First-principles data

reaction (CH3)2NNH2* → N(CH3)2* + NH2* on Ru(0001) precovered with 2.9 tmm per nm², 1.02 nm² cell, tmm: trimethylenemethane by harmonic transition-state theory on r2SCAN+rVV10//rev-vdW-DF2 (remark: the same calculation in rev-vdW-DF2 missed its lab check on clean surfaces' barriers; may be too fast, as any rise to the separated fragments isn't counted) -> log10 of the forward rate constant in s⁻¹ (200 °C) 6.9, log10 of the forward rate constant in s⁻¹ (300 °C) 7.9, log10 of the forward rate constant in s⁻¹ (400 °C) 8.6
the reaction Ir(C2H4)2(acac)* → Ir(C2H4)2* + acac* on Ir(111) precovered with 2.5 acac per nm², 1.61 nm² cell, acac: acetylacetonate by harmonic transition-state theory on RPBE//rev-vdW-DF2 (remark: the barrier may be far too high, as the path may not begin at the reactant's lowest pose; may be too fast, as any rise to the separated fragments isn't counted; the reactant is unbound in this method, so this means little) -> log10 of the forward rate constant in s⁻¹ (200 °C) -34.4, log10 of the forward rate constant in s⁻¹ (300 °C) -26.8, log10 of the forward rate constant in s⁻¹ (400 °C) -21.4
cod* -> cyclo[CCH2CH2CHCHCH2CH2CH]* + H* on rhodium (100), cod: 1,5-cyclooctadiene by harmonic transition-state theory on r2SCAN+rVV10//rev-vdW-DF2 (remark: the same calculation in rev-vdW-DF2 missed its lab check on barriers) -> log10 of the forward rate constant in s⁻¹ (200 °C) 11.7, log10 of the forward rate constant in s⁻¹ (300 °C) 11.9, log10 of the forward rate constant in s⁻¹ (400 °C) 12.0, log10 of the backward rate constant in s⁻¹ (300 °C, per site at unit coverages) 6.1, log10 of the reaction probability per collision from the gas (300 °C) 0.0